DFT results

PBEsol run on cubic tin nitride (Sn3N4) (space group No. 220) finished: relative energy E_rel (reference: P31c structure) = 4.21 meV per atom
PBE+D4 run on beta-N4Si3 (remark: doubtful: it includes the strain energy of another functional's geometry) finished: relative energy E_rel (reference: P31c structure) = -5.19 meV per atom
PBE run on cubic Ge3N4 (space group No. 220) finished: relative energy E_rel (reference: P31c structure) = 64.17 meV per atom